DFT results

intermediate complex in the ligand exchange Zr(C2H5)Cl3 + Zn(C2H5)2 → Zr(C2H5)2Cl2 + Zn(C2H5)Cl in the gas phase, singlet, with both the old and the new bonds, off the path / ωB97X-D3(BJ) / Mayer bond order for the additional inter-reactant Cl-Zn bond 0.38 / Hirshfeld charge of the first reactant fragment -0.18 e